First-principles data

| Crystal | Symmetry | Method | Shear modulus (Hill average) [GPa] | Young's modulus (Hill average) [GPa] | Elastic constant C11 [GPa] | Elastic constant C12 [GPa] | Elastic constant C44 [GPa] |
|---|---|---|---|---|---|---|---|
| Na₃SbS₄ | I4̄3m | LDA | 11.48 | 30.59 | 53.92 | 18.45 | 8.52 |